According to r2SCAN, Ga<sub>3</sub>Pd<sub>2</sub>Mg<sub>2</sub> (space group C2/m) has a density of states within about 0.2 eV of the Fermi energy of 0.252 states/eV per atom.
At the PET-OMat-S (machine-learned potential) level, a neutral C interstitial in Ti<sub>2</sub>HfSi<sub>2</sub> (space group P4/mbm) (vs. pure elements, 30 atoms/cell) shows a defect formation enthalpy ΔH<sub>f</sub> of 0.24 eV.
At the r2SCAN level, a neutral As vacancy in Sc2AsSe (space group P4/mmm) (32-atom cell, from the pure elements) shows a defect formation enthalpy ΔH<sub>f</sub> of 3.76 eV.
According to HLE17, GaInCa<sub>3</sub>(001) (space group Cmcm) (10.5 Å thick film) has a density of states within about 0.2 eV of the Fermi energy of 0.724 states/eV per atom.
According to revTPSS, Pd<sub>3</sub>K<sub>2</sub>Te<sub>4</sub>(110) (space group Fmmm) (11.4 Å thick film) (remark: doubtful: it includes the strain energy of another functional's geometry) has a surface energy σ of 0.56 J/m^2.
At the rev-vdW-DF2 level, AlZn(110) (space group P4/mmm) (9.9 Å thick film) shows a density of states within about 0.2 eV of the Fermi energy of 0.373 states/eV per atom.
At the LDA level, HgCdTe<sub>2</sub>(001) (space group Pnma) (18.0 Å thick film) (remark: doubtful: it includes the strain energy of another functional's geometry) shows a surface energy σ of 0.08 J/m^2.
At the LDA level, a sheet of Ga<sub>2</sub>CrS<sub>4</sub> (space group P-3m1) (1L) shows a density of states within about 0.2 eV of the Fermi energy of 0.212 states/eV per atom, a spin polarization near E<sub>F</sub> of -98.12 %, a largest local spin magnetic moment μ<sub>spin</sub> of 1.911 μ_B, a MAE per atom (> 0 for easy axis) of -0.044 meV/atom, a magnetocrystalline anisotropy constant times film thickness, K·t (positive for an easy axis) of -0.453 mJ/m² and an orbital part of the moment on the most strongly magnetic element of -0.011 μ_B.
According to LDA, the (010) surface of NbMoAl6 (space group C2/m) (9.7 Å film) has a work function Φ of 4.35 eV.
At the MACE-MPA-0 (machine-learned potential) level, Ru<sub>2</sub>SiGe (space group P2<sub>1</sub>) shows a mixing energy relative to RuSi and RuGe in the P213 structure of 5.675 meV/atom.
At the PBEsol level, OsFrF<sub>6</sub>(11-20) (space group R-3) (8.1 Å thick film) shows an E<sub>vac</sub> − E<sub>VBM</sub> of 6.67 eV.
At the optB86b-vdW level, the (101) surface of Mg3Ge2 (space group P43212) (9.9 Å film) shows a work function Φ of 4.01 eV.
According to PBEsol, a sheet of RhGaSe3 has an E<sub>vac</sub> − E<sub>VBM</sub> of 5.51 eV.
According to r2SCAN, PbBaCl<sub>4</sub>(101) (space group P4/mmm) (8.2 Å thick film) has a surface energy σ of 0.19 J/m^2.
At the PBEsol level, Bi<sub>3</sub>Ni (space group Pnma) shows a density of states within about 0.4 eV of the Fermi energy of 0.519 states/eV per atom.
According to HISS, SrHOBr(010) (space group C2/m) (8.5 Å thick film) has an E<sub>vac</sub> − E<sub>CBM</sub> of 1.40 eV.
At the PET-OMat-S (machine-learned potential) level, ZnCdGe<sub>2</sub>As<sub>4</sub> (space group I-4) shows a compression modulus of 54 GPa.
According to HSE06, the (010) surface of MgCd3SSe3 (space group Cm) (10.6 Å film) has a nearest-neighbor distance averaged over all atoms of 2.538 angstrom, a film thickness t from the outermost nuclear positions of 9.041 angstrom and a minimum distance between any two atoms of 2.371 angstrom.
At the r2SCAN level, a neutral Rh interstitial in Rh<sub>4</sub>Mg<sub>8</sub>Ca (space group C2/m) (26 atoms per supercell) shows a maximum host-atom displacement of 0.370 angstrom.
At the PBEsol level, SnMoTi(110) (space group I4/mmm) (6.7 Å thick film) shows a density of states within about 0.2 eV of the Fermi energy of 1.059 states/eV per atom.
At the SOGGA level, the (100) surface of UFe2Si2 (space group I4/mmm) (3.9 Å film) shows a density of states within about 0.2 eV of the Fermi energy of 0.800 states/eV per atom and a largest local spin magnetic moment μ<sub>spin</sub> of 0.001 μ_B.
At the optPBE-vdW level, a (010) film of PbInBa<sub>2</sub>P (thickness: approx. 10 Å, indexing: ordered cell, substitution: Ga for outermost In) shows a work function Φ of 3.33 eV.
At the r2SCAN-L level, Th3P4-type La<sub>3</sub>Se<sub>4</sub> shows a density of states within about 0.4 eV of the Fermi energy of 0.789 states/eV per atom.
According to WC, CdPb<sub>2</sub>SeTe<sub>2</sub>(11-20) (space group P3m1) (10.9 Å thick film) has an E<sub>vac</sub> − E<sub>VBM</sub> of 4.82 eV.
At the HSE06 level, a substitutional W impurity at the Mg site in ilmenite-type magnesium metagermanate (sublattice concentration 1/8) (remark: doubtful: it includes the strain energy of another functional's geometry) shows a ΔE<sub>sub</sub> of 7.87 eV.
At the HSE06 level, CdCu<sub>2</sub>GeSeS<sub>3</sub> (space group Cm) shows a calculated electronic band gap of 1.46 eV.
According to PBEsol, Al<sub>3</sub>V<sub>5</sub> (space group I4/mmm) has a lowest optical-branch frequency at the BZ center (negative for an imaginary mode) of 153.0 cm-1.
At the HSE06 level, a neutral vacant S site (next to 2 Cd and 2 Zn) in Zn<sub>3</sub>CdS<sub>2</sub>Te<sub>2</sub> (space group Pm) (vs. pure elements, 32 atoms/cell) (remark: doubtful: it includes the strain energy of another functional's geometry) shows a defect formation enthalpy ΔH<sub>f</sub> of 2.95 eV.
According to r2SCAN, MnMoFe<sub>2</sub> (space group Immm) (remark: doubtful) has a volume per atom of 12.5 Å^3/atom.
At the vdW-DF-C09 level, the (010) surface of PtNi2Cu3 (space group Cm) (3.9 Å film) shows a density of states within about 0.2 eV of the Fermi energy of 1.004 states/eV per atom and a largest local spin magnetic moment μ<sub>spin</sub> of 0.690 μ_B.
According to LDA, a sheet of Hf2ZrTiSe8 (space group C2/m) (3 layers) (remark: doubtful) has a work function Φ of 5.64 eV.
According to WC, a substitutional Zn impurity at the Si site (site 2 of 2) in 4H-silicon carbide (sublattice concentration 1/16) (remark: doubtful: the moment doesn't fit the electron count, so bands are partly filled on this k-mesh) has a net spin magnetization integrated over the cell of 0.559 μ_B and a largest local spin magnetic moment μ<sub>spin</sub> of 0.056 μ_B.